Task: estimate the r²SCAN+rVV10 result for a surface Ru atom (bonded to 6 Al and 4 Ru, and to O of the adsorbate; level with the adsorbate-free surface's top heavy atom; one of 2 alike) beside reacted RuO4 (split into O2Ru (on Al and Ru) and 2 × O (on Al and Ru)) on bare RuAl(110) surface (surface coverage 1.00 nm⁻²) (remark: other products may be lower).
Answer: shortest bond length Ru-Al 2.53 Å, longest bond length Ru-Al 2.80 Å, shortest bond length Ru-Ru 2.91 Å, longest bond length Ru-Ru 3.03 Å and bond length Ru-O (to the adsorbate) 2.02 Å